## YGaAl3N5 [Imm2, no. 44], (100) biaxial strain, ε∥ = +1.5%, ε⊥ = 0
DFT (r2SCAN) results
remark: without LO-TO splitting
highest optical phonon frequency at Γ: 774 1/cm